Simulation summary

Within DFT (r2SCAN), S2TaV5 in Immm is found to have an unscreened Drude ħω_p of 3.08 eV, a smallest principal Drude plasma energy ħω_p of 1.68 eV, a lowest bulk plasmon energy of 22.05 eV, a total solar absorptance of an opaque surface of 41 %, a luminous transmittance of a 10 nm thick film of 17 % and a width of the hyperbolic region of 0.00 eV.

PtRhZnZr in I-4m2 was studied in DFT (r2SCAN), where its unscreened Drude ħω_p equals 5.08 eV, its smallest principal Drude plasma energy ħω_p equals 2.87 eV, its lowest bulk plasmon energy equals 14.09 eV, its total solar absorptance of an opaque surface equals 43 %, its luminous transmittance of a 10 nm thick film equals 20 % and its width of the hyperbolic region equals 0.00 eV.